DFT results

| Compound | Symmetry | Method | Volume [Å³ per atom] |
|---|---|---|---|
| cubic RhW3 | Pm-3m | AM05 | 15 |